Computed values

1. La₃YCu₂ in Pmc2₁: r2SCAN meta-GGA optical dielectric constant (real part, 633 nm) -7.5, imaginary part of the dielectric constant at a wavelength of 633 nm 23
2. NdCuS₂ in P2₁/c: r2SCAN meta-GGA me* 0.48 m0
3. Cu₂Au₅Ga₂ in C2/m: r2SCAN meta-GGA (remark: metallic, and in good metals electrons carry most of the heat) ratio of bulk to shear moduli (K/G) 5.86, P-wave velocity VP 3.26 km s⁻¹, shear-wave speed cs 1.21 km s⁻¹, Debye velocity 1.38 km s⁻¹, T_Debye 162 K, minimum lattice thermal conductivity 0.49 W m⁻¹ K⁻¹
4. Sc₅Al₂Bi in I4/mcm: r2SCAN meta-GGA ε2^inter(3 eV) 11, ε2^inter(5 eV) 7.4